Q: What does DFT (r2SCAN) give for fluorite-type cobalt disilicide (at a temperature of 600 K) (remark: metallic, and in good metals electrons carry most of the heat; by r2SCAN, their part is 81 W/(m K) at 300 K; the lattice part leaves out scattering by electrons, so may be too high)?
A: The κ_ph is 11 W/(m K), the κ_L (isotopically pure) is 11 W/(m K), the lattice thermal conductivity at a grain size of 100 nm is 8.9 W/(m K), the thermal diffusivity due to phonons is 3.5 mm²/s, the heat capacity at constant volume (C_v) is 3.17 MJ/(m³ K) and the heat-capacity-weighted mean anharmonic linewidth relative to frequency (%) is 1.8.

Task: estimate the r2SCAN+rVV10 result for monoclinic SnTe₄Y₄ in #12 (at a temperature of 300 K) (remark: metallic, and in good metals electrons carry most of the heat; the lattice part leaves out scattering by electrons, so may be too high).
Answer: κ_ph 4.6 W/(m K), κ_L (isotopically pure) 4.7 W/(m K), lattice thermal conductivity at a grain size of 100 nm 2.9 W/(m K), thermal diffusivity due to phonons 3.7 mm²/s, heat capacity at constant volume (C_v) 1.24 MJ/(m³ K) and heat-capacity-weighted mean anharmonic linewidth relative to frequency (%) 0.74

Q: What does r2SCAN+U give for trigonal MnO₈P₂Sr in #147 (at a temperature of 300 K)?
A: The lattice thermal conductivity along the a axis is 3.3 W/(m K), the κ_lat (b axis) is 3.3 W/(m K) and the κ_ph ∥ c is 1.7 W/(m K).

Task: estimate the r2SCAN+U result for tetragonal Cs₂F₇Mn₂Rb in #139 (at a temperature of 300 K).
Answer: lattice thermal conductivity along the a axis 1.9 W/(m K), κ_lat (b axis) 1.9 W/(m K) and κ_ph ∥ c 0.93 W/(m K)